Computed values

- initially bare Mo(110), then modified (added Cl: 3.6 per nm²), recoil ejection of Cl from the surface, kick along the outward normal to the Cl atom, which has 3 Cl-Mo bonds to the surface and is outermost, 0.84 nm² cell at 0 K: r2SCAN mean length of its Cl-Mo bonds to the surface (before the kick) 2.57 Å, atoms-in-molecules (AIM) charge on the kicked Cl before the impulse -0.62 e, avg. Bader charge (bonded Mo neighbors, pre-kick) 0.13 e